DFT results

At the r2SCAN + spin-orbit coupling level, KMg₆(P₃O₁₀)(P₂O₇)₂ in P2₁/m shows a hole-band spin splitting of 0.00 meV, a VB spin-splitting coefficient α of 0.00 eV Å, a spin splitting Δ_CB of 0.00 meV and a coefficient α of the linear-in-k spin splitting in the conduction band of 0.00 eV Å.

According to r2SCAN + spin-orbit coupling, LiTl₂CuTe₂ in Ibam has a hole-band spin splitting of 0.00 meV, a VB spin-splitting coefficient α of 0.00 eV Å, a spin splitting Δ_CB of 0.00 meV and a coefficient α of the linear-in-k spin splitting in the conduction band of 0.00 eV Å.

At the r2SCAN + spin-orbit coupling level, Cs₃As in P6₃cm shows a hole-band spin splitting of 0.00 meV and a spin splitting Δ_CB of 0.00 meV.

At the r2SCAN + spin-orbit coupling level, C₄H₁₄Cl₂N₂ in P2₁/c shows a hole-band spin splitting of 0.00 meV, a VB spin-splitting coefficient α of 0.00 eV Å, a spin splitting Δ_CB of 0.00 meV and a coefficient α of the linear-in-k spin splitting in the conduction band of 0.00 eV Å.